Ti2Si3C3Sn2 [No. 160] was studied in r2SCAN, where its density of states within about 0.2 eV of the Fermi level equals 0.427 states/eV per atom, its spin polarisation near the Fermi level equals 25.29 % and its largest spin moment on one atom equals 0.474 μB.
NbW2Si6 [No. 21] (+2% axial strain in the [100] direction) was studied in r2SCAN, where its density of states within about 0.2 eV of the Fermi level equals 0.232 states/eV per atom, its energy relative to the unstrained cell equals 6.335 meV/atom and its uniaxial stress, positive in tension equals 7.180 GPa.
Ti3P2Se3 [P-62m] was studied in LDA, where its density of states within about 0.2 eV of the Fermi level equals 0.477 states/eV per atom.
Within PBE+D3(BJ), 1T-platinum diselenide (at 1.5 GPa) is found to have a density of states within about 0.2 eV of the Fermi level of 0.249 states/eV per atom.
PbZnAsI [No. 25] was studied in PBE, where its density of states within about 0.2 eV of the Fermi level equals 0.316 states/eV per atom and its mean Fermi velocity equals 3.926 10⁵ m/s.
Within PBE, Be2TaVB2 [No. 187] is found to have a density of states within about 0.2 eV of the Fermi level of 0.128 states/eV per atom.
Within PBEsol, LaRu2BiO6 [No. 155] is found to have a density of states within about 0.2 eV of the Fermi level of 0.553 states/eV per atom, a spin polarisation near the Fermi level of -60.08 % and a largest spin moment on one atom of 0.736 μB.
Within r2SCAN, AuSn8Sb [No. 21] is found to have a density of states within about 0.2 eV of the Fermi level of 0.448 states/eV per atom.
Within r2SCAN, In2NP [R3m] is found to have a density of states within about 0.2 eV of the Fermi level of 0.093 states/eV per atom.
Within LDA, CsCl-type IrAl (remark: doubtful) is found to have a density of states within about 0.2 eV of the Fermi level of 0.280 states/eV per atom.
Within RPBE, BaPd2 [No. 227] (same cell size and shape as CaPd2) is found to have a density of states within about 0.2 eV of the Fermi level of 0.193 states/eV per atom.
NaAuH2O2 [No. 6] was studied in PBE, where its density of states within about 0.2 eV of the Fermi level equals 0.108 states/eV per atom.
LaZr3Si4 [No. 6] ((001) plane strained biaxially by -2.25%) was studied in PBE, where its density of states within about 0.2 eV of the Fermi level equals 0.450 states/eV per atom, its energy relative to the unstrained cell equals 11.97 meV/atom and its mean in-plane stress, positive in tension equals -4.399 GPa.
Within LDA+SOC, rammelsbergite (nickel diarsenide) is found to have a density of states within about 0.2 eV of the Fermi level of 0.396 states/eV per atom.
Within RPBE, tungsten mononitride [No. 186] is found to have a density of states within about 0.2 eV of the Fermi level of 0.670 states/eV per atom and a mean Fermi velocity of 4.041 10⁵ m/s.
W2MoGeSi5 [No. 8] was studied in AM05, where its density of states within about 0.2 eV of the Fermi level equals 0.097 states/eV per atom.